DFT results

formula & symmetry & case & method & remark & surface formation energy [J m⁻²] \\
\hline
HgGeSe & P21/m & (11-1) surface & r²SCAN+rVV10 & perhaps lowered by a distortion & 0.38 \\